According to r2SCAN+rVV10, a polar Pca2_1 Hf₀.₅Zr₀.₅O₂(001) slab between the (110) faces of two molybdenum electrodes shorted together (8 cation planes thick, ordered alloy, bcc Mo strained to fit the film, abrupt single-domain model, polarization counted from cubic fluorite, with 1/2 O removed and 1/2 F added for each outermost cation at its top interface, polarized toward the top interface, at the interface that the polarization points toward) (remark: not checked against measurements) has a height of the film's outermost O atom relative to its last cation plane of 0.77 angstrom.